[transition-state theory on CCSD(T)//PBE0-D3(BJ)] gas-phase reaction Pb(OEt)4 → PbH(OEt)3 + MeCHO (remark: not checked against measurements): log10 of the HPL rate constant k∞ in s⁻¹ at 200 °C = -7.6, log10 of the HPL rate constant k∞ in s⁻¹ at 300 °C = -4.0, log10 of the HPL rate constant k∞ in s⁻¹ at 400 °C = -1.4
[r²SCAN ΔSCF on r²SCAN+rVV10 geometries] fluorinated α-Al2O3(0001), with 15.3 bridging F per nm², surface F atom (bonded to N of the adsorbate; 1.5 Å above the adsorbate-free surface's top heavy atom) beside reacted NH (turned into FHN (with F from the slab, on Al)), coverage 0.73 per nm² (remark: its lab check passed, but had no case like this; other products may be lower): F 1s binding energy (referenced to the vacuum level of the adsorbate-free surface, calibrated to one measured line) = 692.55 eV
[LAK on r²SCAN geometries] amorphous 2:2:1 indium-gallium-zinc oxide, O atom (bonded to 3 In at 2.04 to 2.11 Å), quenched, defect-free, sample ID 4 (remark: such values missed their lab check; a learned potential made the glass): electric quadrupole coupling constant C_Q of the O-17 nucleus = 2.84 MHz
[LAK on r²SCAN geometries] amorphous InGaZnO₄ cooled from the melt at 3 K/ps, O atom (bonded to 1 In, 1 Ga and 2 Zn; 3.81 Å from the defect) at interstitial H (charge -1; as H on metal; nearest metals Zn at 1.8 Å, In at 2.0 Å, In at 2.4 Å, Ga at 2.7 Å and Ga at 2.7 Å) (remark: such values missed their lab check; a learned potential made the glass; usually not the lowest form at this charge): electric quadrupole coupling constant C_Q of the O-17 nucleus = -2.73 MHz